First-principles data

Compound  Case  Theory  Remark  s-orbital spin population in the atom's PAW sphere [electrons]  p-electron spin moment of the atom within its PAW sphere [electrons]  net spin of d character in the atom's projector augmented-wave sphere [electrons]
low-density amorphous InGaZnO₄ (4.75 g/cm³)  In atom (neighbours O at 2.00, 2.06, 2.12 and 2.13 Å; nearest metal In at 3.20 Å; 2.42 Å from the defect) at an O vacancy holding one H (charge 0; as H on metal; the missing O was bonded to 3 In; nearest metals In at 2.2 Å, In at 2.3 Å, In at 2.4 Å, Zn at 3.2 Å and In at 3.7 Å)  LAK on r²SCAN geometries  a learned potential made the glass; it may ionize in a larger cell; this form is never the stable one in HSE06  -0.005  -0.008  0.003